Calculated properties

According to DFT (LDA), TiRhCuSn in F4̄3m, cubic has a formation energy of -0.48 eV/atom. At the DFT (r2SCAN) level, Ca₂MgIn₃Zn₄ in C222, orthorhombic (remark: doubtful) shows an energy of mixing from CaMg2Zn2 and CaIn2Zn2 in the I4/mmm structure of -21.63 meV/atom. At the PET-OMAD-S (machine-learned potential) level, LaInSi₂ in P3̄m1, trigonal ((112̄0) in-plane biaxial strain of -1.5%) (remark: without LO-TO splitting) shows a highest zone-center phonon of 309 cm-1. At the DFT (LDA) level, SrZn₂AlGe in I4mm, tetragonal shows a density of states within about 0.2 eV of the Fermi level of 0.213 states/eV per atom.